{"formula": "IrF adsorbed on Ir(211) precovered with 11.0 O per nm²", "case": "1.09 nm² cell", "xc": "rev-vdW-DF2", "remark": "the layer rearranges into a higher form than its reference, and a lower one may exist; the search may have missed a lower arrangement of the layer", "shortest bond from adsorbate Ir to surface Ir [angstrom]": 2.49, "adsorbate Ir–F bond length [angstrom]": 1.87}